First-principles data

Compound  Functional  Computed band gap [eV]
double perovskite Ba2ScNbO6  GW (G0W0@r2SCAN)  4.61